Simulation summary

r²SCAN+D3(BJ) run on α-Bi2SeO5 (space group Aem2, No. 39), neutral V_O (site 5 of 6), supercell of 32 atoms finished: calculated widest gap near the Fermi level = 2.046 eV, calculated gap between filled and empty levels = 2.046 eV